Simulation summary

## Pd3Pb contact on ZnO(0001)
r²SCAN results
interface energy: 1.09 J/m²

## VPt3 contact on AlAs(001)
r²SCAN results
interface energy: 0.16 J/m²

## TaC contact on ZnO(000-1)
r²SCAN results
interface energy: -1.21 J/m²

## NiAs2 contact on GaN(10-10)
r²SCAN results
interface energy: 1.89 J/m²

## TaMoN contact on InP(001)
r²SCAN results
interface energy: 0.63 J/m²

## Ti3Ga contact on AlN(0001)
r²SCAN results
interface energy: 0.82 J/m²

## VB contact on c-BN(001)
r²SCAN results
interface energy: 4.87 J/m²

## MgCu2 contact on 6H-SiC(000-1)
r²SCAN results
interface energy: 1.55 J/m²

## TaSn2 contact on Si(001)
r²SCAN results
interface energy: 0.96 J/m²

## PdSi contact on InAlAs2(110)
r²SCAN results
interface energy: 0.67 J/m²

## Ta3B4 contact on GaN(10-10)
r²SCAN results
interface energy: 2.00 J/m²

## AuGa2 contact on AlN(000-1)
r²SCAN results
interface energy: 1.67 J/m²

## Cr3Ge contact on InGaAs2(001)
r²SCAN results
interface energy: 1.65 J/m²

## Ca on GaN(0001)
r²SCAN results
interface energy: -1.34 J/m²

## Zr contact on 6H-SiC(0001)
r²SCAN results
interface energy: -0.33 J/m²

## ScPd2Ga contact on Ge(110)
r²SCAN results
interface energy: 0.48 J/m²

## Pt3Zn contact on c-BN(001)
r²SCAN results
interface energy: 4.18 J/m²

## TiCr2 contact on Si(110)
r²SCAN results
interface energy: 0.25 J/m²

## Zr3Au contact on Cd2SeTe(110)
r²SCAN results
interface energy: -0.16 J/m²

## Pd2Si contact on InP(001)
r²SCAN results
interface energy: 0.80 J/m²

## Ta5B6 contact on InP(110)
r²SCAN results
interface energy: 1.77 J/m²

## YSe contact on 4H-SiC(0001)
r²SCAN results
interface energy: 1.77 J/m²

## CoAl on β-Ga2O3(100)
r²SCAN results
interface energy: -1.40 J/m²

## ZrGe contact on AlGaN2(000-1)
r²SCAN results
interface energy: 1.68 J/m²